First-principles data

We ran TPSS on orthorhombic Nb3Ru3V2 (space group No. 38) (remark: doubtful: it includes the strain energy of another functional's geometry) and found that its energy of mixing from V5Ru3 and Nb5Ru3 in the Cmmm structure is 40.14 meV/atom.